{"formula": "monoclinic Sr2RhIr", "sg": "Cm", "xc": "r2SCAN+rVV10", "resistivity times mean free path along worst axis [×10⁻¹⁶ Ω m²]": 139}
{"formula": "BaSrAg2Zn2", "sg": "P-3m1", "xc": "DFT (r2SCAN)", "quadrupole coupling size (Sr) [MHz]": 9.78, "highest NQR line (Sr) [MHz]": 1.63, "field gradient Vzz (Ag) [×10²¹ V/m²]": 8.31, "field gradient's asymmetry (Ag)": 0.00, "field gradient Vzz (Zn) [×10²¹ V/m²]": 6.44, "field gradient's asymmetry (Zn)": 0.00}